{"formula": "InGaAl2O6", "sg": "R3", "case": "at 5 GPa", "xc": "GGA-PBEsol", "static k value": 11.9}
{"formula": "Fe2CoNi", "sg": "P-6m2", "case": "ε_biax = -1% in the (11-20) plane", "xc": "GGA-PBEsol", "lattice parameter a [Å]": 2.440, "unit-cell parameter c [Å]": 8.033, "ρ_calc [g/cm^3]": 9.111, "average nearest-neighbor distance [Å]": 2.440, "shortest Fe–neighbor distance in the first coordination shell [Å]": 2.440, "longest Fe bond length in the first coordination shell [Å]": 2.474}
{"formula": "HfWN2", "sg": "P-6m2", "case": "-1.6% uniaxial strain along [0001]", "xc": "PET-MAD-S 1.6 (machine-learned potential)", "atomic volume [Å³ per atom]": 10.5}
{"formula": "V2CGe", "sg": "P63/mmc", "xc": "MACE-MPA-0 (machine-learned potential)", "atomic volume [Å³ per atom]": 11.7}
{"formula": "MgAl2CGe", "sg": "P3m1", "case": "at 3 GPa", "xc": "GGA-PBE", "atomic volume [Å³ per atom]": 15.2}
{"formula": "ordered W0.5Mo0.5S2", "sg": "P-6m2", "case": "ε_biax = +1.5% in the (0001) plane", "xc": "PBE+D3(BJ)", "(0001) out-of-plane strain [%]": -0.490}
{"formula": "Al3NP2", "sg": "P3m1", "case": "+3% biaxial strain in the (0001) plane", "xc": "SevenNet-l3i5+D3(BJ) (machine-learned potential)", "atomic volume [Å³ per atom]": 17.0}
{"formula": "zincblende MgTe", "xc": "GGA-PBE", "hole eff. mass (directional harmonic avg.) [m₀]": 0.420}